DFT results

We ran GGA-PBE on Y2Sc2HfZrO10 (#8) (remark: doubtful) and found that its conduction-band effective mass is 2.43 m_0.

When In2Al2As2PSb (#38) is calculated with GGA-PBEsol (remark: doubtful: the gap is so narrow that the bands may be inverted), the conduction-band effective mass is 0.05 m_0.

We ran GGA-PBEsol on InAl3As2Sb2 (Pm) and found that its conduction-band effective mass is 0.11 m_0.

When Ba2TeS (#123) is calculated with GLLB-SC, the conduction-band effective mass is 0.38 m_0.

When TaNbFe4Al2 (#166) is calculated with GGA-PBE (remark: doubtful: the gap is so narrow that the bands may be inverted), the conduction-band effective mass is 0.47 m_0.

When GaAl4P3As2 (#160) is calculated with WC, the conduction-band effective mass is 0.33 m_0.

When 2H-PbI2 (P-3m1) is calculated with DFT-LDA, the conduction-band effective mass is 0.29 m_0.

We ran GGA-PBEsol on Sn2Ge2SeS2Te (#6) and found that its conduction-band effective mass is 0.48 m_0.

When ScInAl2O6 (Cm) is calculated with GGA-PBE, the conduction-band effective mass is 0.39 m_0.

When BiAsF10 (#83) is calculated with r²SCAN+D3(BJ), the conduction-band effective mass is 1.33 m_0.

We ran GGA-PBEsol on AlGaH6 (#74) and found that its conduction-band effective mass is 0.37 m_0.

When hexagonal yttrium sesquioxide (#164) is calculated with AM05, the conduction-band effective mass is 0.79 m_0.